According to MACE-MPA-0 (machine-learned potential), Sr2Ni2In5Sn (C2) has a shear modulus (Hill average) of 19.59 GPa, a Young's modulus (Hill average) of 51.69 GPa, a highest zone-centre vibration of the computed cell of 205.5 cm⁻¹, an energy of mixing from SrNiSn3 and SrNiIn3 in the I4mm structure of -8.086 meV/atom, a Poisson's ratio (Hill average) of 0.320 and a longitudinal speed of sound in a polycrystal of 3.371 km/s.

According to MACE-MPA-0 (machine-learned potential), Au2AgCuIn2 (C2) has a shear modulus (Hill average) of 15.32 GPa, a Young's modulus (Hill average) of 43.20 GPa, a Poisson's ratio (Hill average) of 0.410, a longitudinal speed of sound in a polycrystal of 2.961 km/s, a transverse speed of sound in a polycrystal of 1.157 km/s and an elastic Debye temperature of 145.8 K.

At the DFT-r2SCAN level, TiSi4C5 (Imm2) shows a shear modulus (Hill average) of 134.4 GPa, a Young's modulus (Hill average) of 332.7 GPa, a Poisson's ratio (Hill average) of 0.238, a longitudinal speed of sound in a polycrystal of 10.78 km/s and a transverse speed of sound in a polycrystal of 6.321 km/s.

According to DFT-PBEsol, Ag2GeMoN4 (I-4) has a shear modulus (Hill average) of 33.60 GPa, a Young's modulus (Hill average) of 93.28 GPa, an elastic constant C11 of 173.3 GPa, an elastic constant C12 of 117.3 GPa and an elastic constant C13 of 121.5 GPa.

According to PET-OMat-S (machine-learned potential), WIr2Ni (P4/mmm) has a shear modulus (Hill average) of 126.4 GPa, a Young's modulus (Hill average) of 332.1 GPa, an elastic constant C11 of 419.4 GPa, an elastic constant C12 of 234.3 GPa, an elastic constant C13 of 232.0 GPa and an elastic constant C33 of 448.1 GPa.

According to MACE-MPA-0 (machine-learned potential), Rb2MnSnS4 (I-42m) has a shear modulus (Hill average) of 12.74 GPa, a Young's modulus (Hill average) of 32.34 GPa, a highest zone-centre vibration of the computed cell of 336.2 cm⁻¹, a Poisson's ratio (Hill average) of 0.270, a longitudinal speed of sound in a polycrystal of 3.395 km/s and a transverse speed of sound in a polycrystal of 1.907 km/s.

At the DFT-r2SCAN level, elpasolite Cs2KAlF6 shows a shear modulus (Hill average) of 21.74 GPa, a Young's modulus (Hill average) of 55.86 GPa, an elastic constant C11 of 78.43 GPa, an elastic constant C12 of 25.73 GPa and an elastic constant C44 of 19.11 GPa.

At the PET-OMat-S (machine-learned potential) level, Cd3In3Bi3SeS2 (Cm) shows a shear modulus (Hill average) of 14.40 GPa, a Young's modulus (Hill average) of 37.91 GPa, a Poisson's ratio (Hill average) of 0.316, a longitudinal speed of sound in a polycrystal of 3.009 km/s, a transverse speed of sound in a polycrystal of 1.561 km/s and an elastic Debye temperature of 160.6 K.

At the SevenNet-l3i5 (machine-learned potential) level, HgZn3SeTe3 (Pmm2) shows a shear modulus (Hill average) of 17.43 GPa, a Young's modulus (Hill average) of 46.07 GPa, a Poisson's ratio (Hill average) of 0.322, a longitudinal speed of sound in a polycrystal of 3.319 km/s, a transverse speed of sound in a polycrystal of 1.702 km/s and an elastic Debye temperature of 183.4 K.

At the PET-OMAD-S (machine-learned potential) level, ZrAu4Zn3 (P4/mmm) shows a shear modulus (Hill average) of 23.60 GPa, a Young's modulus (Hill average) of 66.75 GPa, an elastic constant C11 of 174.7 GPa, an elastic constant C12 of 84.63 GPa, an elastic constant C13 of 126.8 GPa and an elastic constant C33 of 142.6 GPa.

According to MACE-MPA-0 (machine-learned potential), ZrGaAl (P4/nmm) has a shear modulus (Hill average) of 63.10 GPa, a Young's modulus (Hill average) of 157.9 GPa, an elastic constant C11 of 196.2 GPa, an elastic constant C12 of 99.94 GPa, an elastic constant C13 of 39.89 GPa and an elastic constant C33 of 206.4 GPa.

According to DFT-PBEsol, In2GaAlSb4 (P-4m2) has a shear modulus (Hill average) of 23.49 GPa, a Young's modulus (Hill average) of 60.24 GPa, an elastic constant C11 of 81.17 GPa, an elastic constant C12 of 22.98 GPa, an elastic constant C13 of 35.21 GPa and an elastic constant C33 of 65.88 GPa.

According to PET-OMat-S (machine-learned potential), Ti3TaN2 (Imm2) has a shear modulus (Hill average) of 83.34 GPa, a Young's modulus (Hill average) of 217.3 GPa, a Poisson's ratio (Hill average) of 0.304, a longitudinal speed of sound in a polycrystal of 6.277 km/s, a transverse speed of sound in a polycrystal of 3.332 km/s and an elastic Debye temperature of 471.5 K.

According to PET-OMAD-S (machine-learned potential), MoPd3 (P63/mmc) has a shear modulus (Hill average) of 85.76 GPa, a Young's modulus (Hill average) of 228.2 GPa, an elastic constant C11 of 356.8 GPa, an elastic constant C12 of 178.8 GPa, an elastic constant C13 of 138.8 GPa and an elastic constant C33 of 389.2 GPa.

At the PET-OMat-S (machine-learned potential) level, LaAgNiZn (R3m) shows a shear modulus (Hill average) of 22.74 GPa, a Young's modulus (Hill average) of 61.51 GPa, an elastic constant C11 of 107.7 GPa, an elastic constant C12 of 61.75 GPa, an elastic constant C13 of 49.49 GPa and an elastic constant C33 of 92.54 GPa.

According to DFT-PBEsol, Na2Li2ZrO4 (C2/m) has a shear modulus (Hill average) of 43.92 GPa, a Young's modulus (Hill average) of 109.3 GPa, a Poisson's ratio (Hill average) of 0.244, a longitudinal speed of sound in a polycrystal of 6.268 km/s, a transverse speed of sound in a polycrystal of 3.647 km/s and an elastic Debye temperature of 525.9 K.

At the PET-OMAD-S (machine-learned potential) level, BaMg2As2 (Fddd) shows a shear modulus (Hill average) of 17.60 GPa, a Young's modulus (Hill average) of 46.60 GPa, a Poisson's ratio (Hill average) of 0.324, a longitudinal speed of sound in a polycrystal of 4.049 km/s, a transverse speed of sound in a polycrystal of 2.066 km/s and an elastic Debye temperature of 229.6 K.

According to SevenNet-0 (machine-learned potential), MgBeSnPbP2As2 (P1) has a shear modulus (Hill average) of 12.15 GPa, a Young's modulus (Hill average) of 33.75 GPa, a highest zone-centre vibration of the computed cell of 466.4 cm⁻¹, an energy of mixing from MgBeSn2P2As2 and MgBePb2P2As2 in the P1 structure of -14.82 meV/atom, a Poisson's ratio (Hill average) of 0.389 and a longitudinal speed of sound in a polycrystal of 3.759 km/s.

At the MACE-MPA-0 (machine-learned potential) level, CaInAlGe2 (P3m1) shows a shear modulus (Hill average) of 22.95 GPa, a Young's modulus (Hill average) of 59.33 GPa, an elastic constant C11 of 79.36 GPa, an elastic constant C12 of 33.19 GPa, an elastic constant C13 of 30.73 GPa and an elastic constant C33 of 81.21 GPa.

At the PET-OMat-S (machine-learned potential) level, BaAg2InSn (Imm2) shows a shear modulus (Hill average) of 10.85 GPa, a Young's modulus (Hill average) of 30.02 GPa, a Poisson's ratio (Hill average) of 0.383, a longitudinal speed of sound in a polycrystal of 2.879 km/s, a transverse speed of sound in a polycrystal of 1.252 km/s and an elastic Debye temperature of 138.4 K.

According to Hartree-Fock, MgCdSi2SbAs3 (P1) has a shear modulus (Hill average) of 40.52 GPa, a Young's modulus (Hill average) of 100.6 GPa, a highest zone-centre vibration of the computed cell of 415.5 cm⁻¹, an energy of mixing from MgCdSi2As4 and MgCdSi2Sb4 in the I-4 structure of 21.12 meV/atom, a Poisson's ratio (Hill average) of 0.241 and a longitudinal speed of sound in a polycrystal of 5.287 km/s.

According to SevenNet-l3i5 (machine-learned potential), Cd4Se2STe (Cmmm) has a shear modulus (Hill average) of 23.55 GPa, a Young's modulus (Hill average) of 62.39 GPa, a Poisson's ratio (Hill average) of 0.325, a longitudinal speed of sound in a polycrystal of 3.710 km/s, a transverse speed of sound in a polycrystal of 1.890 km/s and an elastic Debye temperature of 218.1 K.

At the PET-OMAD-S (machine-learned potential) level, Ga5PBi2Sb2 (R3m) shows a shear modulus (Hill average) of 23.59 GPa, a Young's modulus (Hill average) of 60.85 GPa, an elastic constant C11 of 82.55 GPa, an elastic constant C12 of 32.66 GPa, an elastic constant C13 of 27.07 GPa and an elastic constant C33 of 95.82 GPa.

According to MACE-MPA-0 (machine-learned potential), Ti2TaAl3 (Pmmm) has a shear modulus (Hill average) of 68.90 GPa, a Young's modulus (Hill average) of 178.6 GPa, a Poisson's ratio (Hill average) of 0.296, a longitudinal speed of sound in a polycrystal of 6.256 km/s, a transverse speed of sound in a polycrystal of 3.366 km/s and an elastic Debye temperature of 441.5 K.

According to PET-OMAD-S (machine-learned potential), B3P2N (P3m1) has a shear modulus (Hill average) of 130.3 GPa, a Young's modulus (Hill average) of 320.8 GPa, an elastic constant C11 of 341.6 GPa, an elastic constant C12 of 145.6 GPa, an elastic constant C13 of 78.12 GPa and an elastic constant C33 of 508.0 GPa.

According to PET-MAD-S 1.6 (machine-learned potential), Y4Sc2WO12 (P1) has a shear modulus (Hill average) of 69.86 GPa, a Young's modulus (Hill average) of 181.5 GPa, a highest zone-centre vibration of the computed cell of 806.5 cm⁻¹, an energy of mixing from Sc6WO12 and Y6WO12 in the R-3 structure of 8.970 meV/atom, a Poisson's ratio (Hill average) of 0.299 and a longitudinal speed of sound in a polycrystal of 6.593 km/s.

At the MACE-MPA-0 (machine-learned potential) level, La2Sc3In2N7 (R3m) shows a shear modulus (Hill average) of 85.42 GPa, a Young's modulus (Hill average) of 217.5 GPa, an elastic constant C11 of 271.6 GPa, an elastic constant C12 of 97.46 GPa, an elastic constant C13 of 100.8 GPa and an elastic constant C33 of 298.7 GPa.

According to DFT-PBEsol, RbClF (I4/mmm) has a shear modulus (Hill average) of 9.12 GPa, a Young's modulus (Hill average) of 24.00 GPa, an elastic constant C11 of 33.56 GPa, an elastic constant C12 of 15.69 GPa and an elastic constant C13 of 9.98 GPa.

According to PET-MAD-S 1.6 (machine-learned potential), BaMgAg2Si (I-4m2) has a shear modulus (Hill average) of 22.95 GPa, a Young's modulus (Hill average) of 60.16 GPa, an elastic constant C11 of 94.04 GPa, an elastic constant C12 of 23.65 GPa, an elastic constant C13 of 40.93 GPa and an elastic constant C33 of 77.40 GPa.

According to rVV10, SiSbSe3 (R-3) has a shear modulus (Hill average) of 14.67 GPa, a Young's modulus (Hill average) of 37.93 GPa, an elastic constant C11 of 74.96 GPa, an elastic constant C12 of 28.57 GPa and an elastic constant C13 of 15.34 GPa.

According to SevenNet-l3i5 (machine-learned potential), Mg2Si2Bi3Sb (C2) has a shear modulus (Hill average) of 10.27 GPa, a Young's modulus (Hill average) of 28.33 GPa, a Poisson's ratio (Hill average) of 0.379, a longitudinal speed of sound in a polycrystal of 3.172 km/s, a transverse speed of sound in a polycrystal of 1.399 km/s and an elastic Debye temperature of 145.5 K.

At the PET-OMAD-S (machine-learned potential) level, Mg3Hg2Se5 (R3m) shows a shear modulus (Hill average) of 12.54 GPa, a Young's modulus (Hill average) of 34.59 GPa, an elastic constant C11 of 69.95 GPa, an elastic constant C12 of 40.63 GPa, an elastic constant C13 of 34.63 GPa and an elastic constant C33 of 68.83 GPa.